Simulation summary

When the Ta-Ni-Zn compound TaNi<sub>6</sub>Zn (space group P-6m2) is calculated with r²SCAN, the a-axis length is 5.100 angstrom, the unit cell dimension c is 4.090 angstrom, the calculated density is 10.79 g/cc and the average distance from each atom to its closest neighbor is 2.496 angstrom.
We ran r²SCAN on the beryllium niobium oxide Be<sub>5</sub>NbO<sub>6</sub> (space group C2/m) (remark: without LO-TO splitting) and found that its top zone-centre optical mode is 1164 cm-1.
We ran BEEF-vdW on KAgF2 (space group R-3m) and found that its calculated direct gap E<sub>g</sub>,dir is 3.421 eV.
We ran LDA on Tl2HSeBr (space group P21/m) (-1.2% biaxial strain in the (001) plane) and found that its calculated direct gap E<sub>g</sub>,dir is 1.488 eV.